Calculated properties

[DFT (PBEsol)] HfMoN2 (space group #58) (remark: without LO-TO splitting): highest phonon wavenumber at q = 0 (without LO–TO splitting) = 609 1/cm